Computed values

BaMg2O3 in C2/m, (310) surface by r2SCAN -> surface energy 0.78 J/m²